At the HSE06 hybrid DFT level, Sn2OF5 (space group C2/m) shows a theoretical maximum gap around the Fermi energy of 3.535 eV and a theoretical HOMO-LUMO gap of 3.535 eV. According to HSE06 hybrid DFT, W substituting for Zr (site 2 of 2) in LaZr4Se8 (space group R-3m) (1 in 16) has a mean density of states in a window of roughly ±0.4 eV centred on EF of 0.287 states/eV per atom. According to r2SCAN meta-GGA, In₄As₃PS₈Se₈ (space group C2) has an average nearest-neighbor distance around P (CN = 4) of 2.129 Å and an average nearest-neighbor distance around As (CN = 4) of 2.254 Å. At the HSE06 hybrid DFT level, the (101̄1) surface of ordered Ga₀.₄Al₀.₆ (space group R3̄m) (5.0 Å film) (remark: doubtful) shows a mean density of states in a window of roughly ±0.2 eV centred on EF of 0.305 states/eV per atom. At the HISS level, intermetallic Nb₅Mn (space group P4/mmm) shows a mean density of states in a window of roughly ±0.2 eV centred on EF of 0.779 states/eV per atom. According to DFT-LDA, Zr₃TiWSi₃ (zirconium titanium tungsten silicide) (space group P6̄c2) has a mean density of states in a window of roughly ±0.4 eV centred on EF of 0.617 states/eV per atom. According to BEEF-vdW, a neutral H interstitial in ScHfPt6 (space group P4/mmm) (32-atom cell, from the pure elements) (remark: doubtful: it includes the strain energy of another functional's geometry) has a defect formation enthalpy ΔHf of 0.89 eV. According to HSEsol, the (110) surface of intermetallic WFe₂Al (space group P4/mmm) (12.1 Å film) (remark: doubtful: it includes the strain energy of another functional's geometry) has a specific surface energy of 2.97 J/m^2. At the DFT (PBEsol) level, Lu incorporated on the Y sublattice (Lu(Y)) in CrB-type yttrium monosilicide (1 in 16) shows a mean density of states in a window of roughly ±0.4 eV centred on EF of 0.536 states/eV per atom. At the DFT (PBEsol) level, ordered CuS₀.₅Te₀.₅ (space group I4̄2d) shows a V/N of 20.2 Å³/atom. At the SOGGA level, As incorporated on the N sublattice (As(N)) (next to 6 Ta) in ordered TaW₀.₅Mo₀.₅N₂ (space group P3m1) (1 in 16) (remark: doubtful: it includes the strain energy of another functional's geometry) shows a substitutional energy of 5.61 eV. At the BLYP level, the (001) surface of intermetallic Mn₂Pd₃ (space group I4/mmm) (15.5 Å film) (remark: not the ground state) shows a mean density of states in a window of roughly ±0.2 eV centred on EF of 0.482 states/eV per atom, a spin polarization near the Fermi level of -37.66 % and a highest spin moment of any atom of 3.872 Bohr magnetons. According to HSE06 hybrid DFT, the (100) surface of YRu₂GeSi (space group I4mm) (4.2 Å film) has a mean density of states in a window of roughly ±0.2 eV centred on EF of 0.616 states/eV per atom. At the optB88-vdW level, the (001) surface of Tl₂ReCl₂Br₄ (space group C2/m) (17.7 Å film) (remark: not the ground state) shows a magnetic moment per atom of 0.33 Bohr magnetons per atom. At the r2SCAN meta-GGA level, the (010) surface of SrCa₂In₂Ge (strontium calcium indium germanide) (space group Cmcm) (17.5 Å film) shows a mean nearest-neighbour distance of 3.035 Å, a film thickness (nucleus to nucleus) of 15.51 Å and a minimum atomic pair distance r_min of 2.824 Å. At the r2SCAN meta-GGA level, Ca incorporated on the K sublattice (Ca(K)) (14-fold site) in K₅PdO₂I (space group P4/mmm) (1 in 20) shows a cell parameter a of 5.320 Å, a length of lattice vector c of 9.071 Å, a mean distance between the dopant and its 2 nearest neighbours of 2.172 Å and a relative variation of the volume per atom of -1.069 %. At the HSE06 hybrid DFT level, Sb substituting for Ge (site 3 of 3) in Ge5Si3 (space group P-4m2) (1 in 20) (remark: doubtful: it includes the strain energy of another functional's geometry) shows a substitutional energy of 1.15 eV. At the HSE06 hybrid DFT level, Si incorporated on the Ga sublattice (Si(Ga)) in ordered YCu₂Ga₀.₅Al₁.₅ (space group P4̄m2) (1 in 4) shows a mean density of states in a window of roughly ±0.4 eV centred on EF of 0.388 states/eV per atom. According to r2SCAN meta-GGA, a neutral Cr-on-N antisite in Cr3N (space group P312) (24-atom cell) has a mean density of states in a window of roughly ±0.4 eV centred on EF of 0.884 states/eV per atom. According to DFT (PBEsol), MgSc2InN (space group P4/mmm) has a mean density of states in a window of roughly ±0.4 eV centred on EF of 0.274 states/eV per atom. At the r2SCAN meta-GGA level, the (110) surface of intermetallic MgInBi (space group F4̄3m) (12.4 Å film) shows a specific surface energy of 0.46 J/m^2. At the r2SCAN meta-GGA level, Ca incorporated on the Sr sublattice (Ca(Sr)) (15-fold site) in intermetallic Sr₃PtSn₃ (space group P1̄) (1 in 12) shows a cell parameter a of 4.817 Å, a length of lattice vector b of 6.358 Å, a length of lattice vector c of 15.04 Å, a mean distance between the dopant and its 15 nearest neighbours of 3.607 Å and a relative variation of the volume per atom of -1.017 %. At the r2SCAN meta-GGA level, the (100) surface of K₂PtH₄ (potassium platinum hydride) (space group P4₂/mnm) (11.1 Å film) shows an electron affinity χ of 1.49 eV. According to r2SCAN+D3(BJ)-ATM+SOC, the (112̄0) surface of TaVB₄ (tantalum vanadium boride) (space group P6/mmm) (6.1 Å film) has a mean density of states in a window of roughly ±0.2 eV centred on EF of 0.222 states/eV per atom. At the DFT (PBEsol) level, the (101̄0) surface of intermetallic Y₃NiGa₃Sn₂ (space group P6̄2m) (12.4 Å film) shows a work function φ of 3.47 eV. At the HSE06 hybrid DFT level, As incorporated on the Se sublattice (As(Se)) (next to 2 Cd and 4 Mg) in Mg₂Cd₄S₃Se₃ (space group P2/m) (1 in 6) (remark: doubtful: it includes the strain energy of another functional's geometry) shows a substitutional energy of 2.58 eV. According to r2SCAN+rVV10, a two-dimensional structure of Ca₂PbBr₆ (calcium lead bromide) has an electron affinity χ of 3.34 eV. At the v2-sregTM level, SrRhCoSi₂ (strontium rhodium cobalt silicide) (space group I4̄m2) shows a mean density of states in a window of roughly ±0.2 eV centred on EF of 0.344 states/eV per atom. At the SCAN+rVV10 level, Sn substituting for V in MgV2O4 (space group I41/amd) (1 in 8) (remark: not the ground state) shows a mean density of states in a window of roughly ±0.4 eV centred on EF of 0.276 states/eV per atom, a spin polarization near the Fermi level of 99.98 %, a net spin magnetisation per cell of 15 Bohr magnetons and a highest spin moment of any atom of 2.100 Bohr magnetons. At the DFT (PBEsol) level, a (110) film of Mg2Cr2O7 (about 15 Å thick (on the ordered crystal's own axes), with Se for the outermost O) shows a valence band maximum below the vacuum level of 5.26 eV. According to mBEEF, the (100) surface of V4Ru4Ni5 (space group I4/m) (13.8 Å film) has a mean density of states in a window of roughly ±0.2 eV centred on EF of 0.879 states/eV per atom. According to HSE06 hybrid DFT, Li4OCl2 (space group I4/mmm) has a V/N of 13.2 Å³/atom.